DFT results

cubic AlP, silicon interstitial, charge +2 by DFT-HSE06 (remark: its small supercell probably lowers the symmetry; rough, as an atom is too loosely held to be harmonic) → on-site IFC of Si (isotropic) 5.7 eV/Å²
rutile SnO₂ in P4₂/mnm, silicon at the tin position, neutral by DFT-PBEsol → minimum principal value of the onsite force-constant tensor Φii of the silicon atom 12.4 eV/Å², on-site IFC of Si (intermediate axis) 17.6 eV/Å², on-site force constant of Si along the stiffest direction 23.3 eV/Å²